Simulation summary

compound & system & functional & remark & Em of the substitutional Mg–Rh vacancy pair along [-101] [eV] & Em of the substitutional Mg–Rh vacancy pair along [1-21] [eV] \\
\hline
Mg diffusion along the coincidence interface of Rh(111) with Si-terminated 3C-SiC(111) & matched at 4:3 surface cells, rotated by 30°, SiC strained by 0.7% and 0.7% & DFT-PBEsol & the same calculation in r2SCAN missed its lab check; an idealized interface & 1.92 & 1.92 \\